DFT results

HSE06 hybrid DFT run on interstitial H near the interface of Si3N4 on the polar faces of Al0.25Ga0.75N, 1.7 Å into the amorphous Si3N4 from interface 1, the metal face, (0001), of Al0.25Ga0.75N against Si3N4, bonded to 1 N at charge +1, bonded to 1 Ga at charge -1 (remark: one site in one model; a metastable level; the H stays a proton, with its electrons on the stack's own atoms; this method missed its lab check) finished: thermodynamic charge-state transition energy (0/-1) from the valence band top of Al₀.₂₅Ga₀.₇₅N = 2.72 eV, distance below the Al₀.₂₅Ga₀.₇₅N CBM of the Fermi level at which charge states 0 and -1 have equal formation energy = 1.00 eV, ε(0/-1) − E_VBM, a-Si₃N₄ = 2.06 eV, trap level (0/-1) below EC of a-Si₃N₄ = 2.39 eV
HSE06 hybrid DFT run on •N≡Ga3 center near the interface of Al₂O₃ on Al₀.₂₅Ga₀.₇₅N(0001), in the Al₀.₂₅Ga₀.₇₅N, 1.2 Å away from interface 2 with Al₂O₃, nitrogen face (0001̄) (remark: one site in one model; this method failed its lab check on Si and SiC) finished: thermodynamic charge-state transition energy (0/-1) from the valence band top of Al₀.₂₅Ga₀.₇₅N = 1.53 eV